r2SCAN run on Al₅BN₆ in P3m1, no. 156, under an applied pressure of 2.5 GPa finished: theoretical smallest direct gap = 4.800 eV